- lead tin sulfide (PbSn4S5) (R-3m): r2SCAN ρ_calc 5.609 g/cm^3, average nearest-neighbor distance 2.913 Å, lattice constant a 4.132 Å, cell length c 50.61 Å, average of the 6 shortest interatomic distances from the S site 2.922 Å; vs experiment: PbSn4S5 (montesite): density = 5.66 g/cm³ (natural, massive; species status uncertain)